DFT results

| compound | symmetry | case | theory | remark | result |
|---|---|---|---|---|---|
| Si | - | N–Pt defect pair (NSi–PtSi), charge +1 | r2SCAN | such values missed their lab check; one k-point can split like atoms by about 0.3 eV; the frozen core may make Si's shifts 10 to 20% too large | initial-state Si 2p core-level binding-energy shift relative to the perfect crystal, averaged over 3 atoms 2.5 Å from the defect center 1.22 eV; initial-state Si 2p core-level binding-energy shift relative to the perfect crystal, averaged over 3 atoms 3.1 Å from the defect center 0.71 eV; initial-state Si 2p core-level binding-energy shift relative to the perfect crystal, averaged over 6 atoms 3.8 Å from the defect center 0.36 eV; initial-state Si 2p core-level binding-energy shift relative to the perfect crystal, averaged over 3 atoms 4.5 Å from the defect center 0.16 eV |
| 4H-SiC | - | C-site S (SC), 4H polytype, charge +2, on the C site with 4 Si at 1.88 to 1.90 Å | r2SCAN | such values missed their lab check; the frozen core may make Si's shifts 10 to 20% too large | initial-state Si 2p core-level binding-energy shift relative to the perfect crystal, averaged over 4 atoms 2.2 Å from the defect center 1.38 eV |
| β-Si₃N₄ | - | Pt in an interstitial position (Ptᵢ), charge 0 | r2SCAN | such values missed their lab check; the frozen core may make Si's shifts 10 to 20% too large | initial-state Si 2p core-level binding-energy shift relative to the perfect crystal, averaged over 3 atoms 2.7 Å from the defect center 0.18 eV; initial-state Si 2p core-level binding-energy shift relative to the perfect crystal, averaged over 4 atoms 3.1 Å from the defect center 0.15 eV |
| zinc-blende SiGe | F-43m | P on Ge's site next to a vacancy of Si, an ordered alloy, charge +1 | r2SCAN | such values missed their lab check; one k-point can split like atoms by about 0.3 eV; the frozen core may make Si's shifts 10 to 20% too large | average initial-state Si 2p core-level shift (CLS, binding-energy scale) from pristine bulk for 2 atoms in the shell 3.0 Å from the defect center, lower in value of the shell's 2 environments 0.42 eV; initial-state ΔE_B(Si 2p) w.r.t. perfect crystal (one atom at r = 3.0 Å from defect center, higher-valued of 2 site types at this r) 0.45 eV; average initial-state Si 2p core-level shift (CLS, binding-energy scale) from pristine bulk for 3 atoms in the shell 4.0 Å from the defect center, lower in value of the shell's 2 environments 0.25 eV; initial-state ΔE_B(Si 2p) w.r.t. perfect crystal (one atom at r = 4.0 Å from defect center, higher-valued of 2 site types at this r) 0.28 eV |